First-principles data

* cubic indium phosphide (111)A covered by cubic xenon(111), fit 4: r2SCAN+rVV10 with HSE06 band edges valence offset (film less substrate) -3.30 eV, conduction offset (film less substrate) 2.29 eV
* cubic silicon(111) covered by rhombohedral RbHoO₂(0001), fit 2: r2SCAN+rVV10 with HSE06 band edges (remark: 4f levels left out) valence offset (film less substrate) -0.184 eV, conduction offset (film less substrate) 3.76 eV
* monoclinic Lu₂WO₆(100) covered by hexagonal aluminum nitride (112̄0): r2SCAN+rVV10 with HSE06 band edges valence offset (film less substrate) 1.79 eV, conduction offset (film less substrate) 2.69 eV
* chalcopyrite-type CuPN₂(100) covered by rhombohedral RbLaS₂(0001), fit 3: r2SCAN+rVV10 with HSE06 band edges valence offset (film less substrate) 0.594 eV, conduction offset (film less substrate) 0.734 eV
* cubic silicon(100) covered by β-ZrMo₂O₈(001): r2SCAN+rVV10 with HSE06 band edges valence offset (film less substrate) -3.54 eV, conduction offset (film less substrate) -0.328 eV
* orthorhombic perovskite sodium magnesium fluoride (001) covered by fluorite calcium fluoride (110): r2SCAN+rVV10 with HSE06 band edges valence offset (film less substrate) 1.25 eV, conduction offset (film less substrate) 1.14 eV
* tetragonal AlInP₂(112) [zincblende (110)] covered by rutile cobalt(II) fluoride (100): r2SCAN+rVV10 with HSE06 band edges valence offset (film less substrate) -2.24 eV, conduction offset (film less substrate) 0.543 eV
* cubic potassium bromide (100) covered by monoclinic tantalum pentoxide (110): r2SCAN+rVV10 with HSE06 band edges valence offset (film less substrate) -0.0383 eV, conduction offset (film less substrate) -0.868 eV
* tetragonal InGaSb₂(100) [zincblende (110)] covered by orthorhombic yttrium fluoride (010): r2SCAN+rVV10 with HSE06 band edges valence offset (film less substrate) -6.45 eV, conduction offset (film less substrate) 3.75 eV
* cubic lithium bromide (110) covered by trigonal Cs₂PtC₂(101̄0), fit 2: r2SCAN+rVV10 with HSE06 band edges valence offset (film less substrate) 5.39 eV, conduction offset (film less substrate) 0.767 eV
* cubic potassium magnesium fluoride (110) covered by cubic strontium titanate (110), fit 2: r2SCAN+rVV10 with HSE06 band edges valence offset (film less substrate) 3.36 eV, conduction offset (film less substrate) -3.10 eV
* tetragonal copper gallium sulfide (110) covered by cubic lithium chloride (100): r2SCAN+rVV10 with HSE06 band edges valence offset (film less substrate) -2.69 eV, conduction offset (film less substrate) 3.02 eV
* hexagonal tungsten diselenide (0001) covered by cubic sodium bromide (100): r2SCAN+rVV10 with HSE06 band edges valence offset (film less substrate) -1.76 eV, conduction offset (film less substrate) 2.16 eV
* tetragonal gold(I) iodide (001) covered by rock-salt magnesium oxide (100): r2SCAN+rVV10 with HSE06 band edges valence offset (film less substrate) -1.45 eV, conduction offset (film less substrate) 3.15 eV
* monoclinic dicopper tin trisulfide (010) covered by monoclinic SrBi₂O₄(100): r2SCAN+rVV10 with HSE06 band edges valence offset (film less substrate) -1.17 eV, conduction offset (film less substrate) 1.76 eV
* Ia-3 Sc2O3(110) on Fm-3m ZrO2(110): r2SCAN+rVV10 with HSE06 band edges valence offset (film less substrate) -0.332 eV, conduction offset (film less substrate) 0.358 eV